DFT results

HSE06 gives an O₂Si-back-bonded Si dangling bond near the SiO2/Si(001) interface of model 2 (0.9 Å into the amorphous SiO2 from interface 1) (remark: one site in one model; one charge is only metastable; a nearby site is lower; a lower state of another sort isn't counted; this method missed its lab check) an ε(0/-1) − E_VBM, Si of 1.31 eV, a trap depth below the Si conduction band, 0/-1 transition of -0.19 eV, a thermodynamic charge-state transition energy (0/-1) measured from the valence band top of amorphous SiO2 of 5.08 eV and an EC − Et (0/-1, a-SiO2) of 2.40 eV.